DFT results

monoclinic BiSbTe3 (Cm)
functional: HSEsol
theoretical band gap: 0.36 eV